{"compound": "GaRuF6", "space_group": "R-3, rhombohedral", "method": "WC", "calculated band gap [eV]": 0.00}
{"compound": "Au6InSb", "space_group": "Pmm2", "system": "+3% uniaxial strain along [100], other dimensions held", "method": "HSE06", "calculated band gap [eV]": 0.00}
{"compound": "BiIn4As2Sb", "space_group": "P-4m2, tetragonal", "method": "HSE06", "calculated band gap [eV]": 0.00}
{"compound": "Mn4N", "space_group": "Pm-3m, cubic", "system": "-0.8% uniaxial strain parallel to [111]", "method": "HSE06", "calculated band gap [eV]": 0.00}
{"compound": "Pb2Ba7Li2P12O40", "space_group": "P-1, triclinic", "method": "MS-PBEl", "calculated band gap [eV]": 5.08}
{"compound": "Co3MoW2", "space_group": "Pmm2, orthorhombic", "system": "P = 6 GPa", "method": "HSE06", "calculated band gap [eV]": 0.00}
{"compound": "Al3Zn2NiY3", "space_group": "P-62m, hexagonal", "system": "-2% uniaxial strain parallel to [0001]", "method": "vdW-DF3-opt1", "calculated band gap [eV]": 0.00}
{"compound": "Pd3Te2", "space_group": "Cmcm, orthorhombic", "method": "PBEsol", "calculated band gap [eV]": 0.00}
{"compound": "ZnSrS2O8", "space_group": "P-3, trigonal", "method": "PBEsol", "calculated band gap [eV]": 5.18}
{"compound": "Al4Mn", "space_group": "I4/m, tetragonal", "method": "LDA", "remark": "doubtful: it relaxed to a cell whose proportions differ from the given one's by over 8%", "calculated band gap [eV]": 0.00}
{"compound": "Zn5CdSe4Te2", "space_group": "P31m, trigonal", "system": "+1.6% (0001) biaxial strain, out-of-plane dimension fixed", "method": "HSE06", "calculated band gap [eV]": 1.80}
{"compound": "TaK2Br6", "space_group": "Fm-3m, cubic", "system": "+1.2% uniaxial strain parallel to [110]", "method": "HSE06", "remark": "doubtful: the cell isn't fully relaxed", "calculated band gap [eV]": 0.00}
{"compound": "InSe", "space_group": "C2/m, monoclinic", "system": "+1% uniaxial strain parallel to [100]", "method": "HISS", "calculated band gap [eV]": 2.17, "experiment": "unstrained InSe (γ): band gap 1.25 eV (direct, bulk)"}
{"compound": "Pb3Mg2Se4Te", "space_group": "Imm2, orthorhombic", "method": "HSE06", "calculated band gap [eV]": 1.27}
{"compound": "ordered Cd0.375Hg0.625O", "space_group": "P1, triclinic", "method": "GW (G0W0 from r2SCAN)", "calculated band gap [eV]": 1.47}
{"compound": "Hf2SnSrO6", "space_group": "R3, rhombohedral", "method": "HSE06", "calculated band gap [eV]": 4.19}
{"compound": "C16H14IN3S2", "space_group": "P1, triclinic", "method": "rVV10", "remark": "doubtful: the cell isn't fully relaxed", "calculated band gap [eV]": 2.49}
{"compound": "Ta2P3", "space_group": "C2/m, monoclinic", "system": "at the lattice parameters of W2P3", "method": "HSE06", "calculated band gap [eV]": 0.00}
{"compound": "PbTlBr3", "space_group": "R-3c, rhombohedral", "method": "r2SCAN", "calculated band gap [eV]": 2.74}
{"compound": "Ru2Bi3ScO9", "space_group": "C2/m, monoclinic", "system": "P = 15 GPa", "method": "PBEsol+DMFT", "calculated band gap [eV]": 0.00}
{"compound": "ordered W0.5Mo0.5O3", "space_group": "R3m, rhombohedral", "system": "-1.5% (0001) biaxial strain, out-of-plane dimension fixed", "method": "PBEsol", "calculated band gap [eV]": 1.82}
{"compound": "alpha-GaAgO2", "space_group": "R-3m, rhombohedral", "method": "PBEsol", "calculated band gap [eV]": 0.64, "experiment": "band gap 2.38 eV (α, delafossite)"}
{"compound": "Cu4SmLaMg2", "space_group": "P-6m2, hexagonal", "system": "-0.5% uniaxial strain parallel to [0001]", "method": "HSE06", "calculated band gap [eV]": 0.00}
{"compound": "GaBP2", "space_group": "P3m1, trigonal", "method": "GW (G0W0 from r2SCAN)", "calculated band gap [eV]": 1.01}
{"compound": "Ir3MoTa4", "space_group": "I4/mmm, tetragonal", "method": "r2SCAN+SOC", "calculated band gap [eV]": 0.00}
{"compound": "LaGe", "space_group": "Cmcm, orthorhombic", "method": "HSE06", "calculated band gap [eV]": 0.00, "experiment": "LaGe (Pnma): band gap 0 eV (metallic, no gap)"}
{"compound": "ordered RbO4I0.5Br0.5", "space_group": "I-4m2, tetragonal", "system": "P = 2.5 GPa", "method": "rSCAN", "calculated band gap [eV]": 3.37}
{"compound": "SrHg4As2", "space_group": "R-3m, rhombohedral", "system": "-2.4% uniaxial strain parallel to [11-20]", "method": "TM", "calculated band gap [eV]": 0.00}
{"compound": "NiAs-type SnIr", "system": "P = 3 GPa", "method": "r2SCAN", "calculated band gap [eV]": 0.00}
{"compound": "alpha-Fe2O3", "space_group": "R-3c", "system": "+1.12% shear strain between [11-20] and [0001]", "method": "r2SCAN", "calculated band gap [eV]": 0.26, "experiment": "unstrained Fe2O3 (hematite, R-3c): band gap 2.2 eV"}
{"compound": "inverse spinel TiMg2O4", "space_group": "Imma, orthorhombic", "method": "B3LYP", "calculated band gap [eV]": 4.53}
{"compound": "Hg2TeS", "space_group": "P1", "system": "+3.6% uniaxial strain along [100], other dimensions held", "method": "HSE06", "calculated band gap [eV]": 1.41}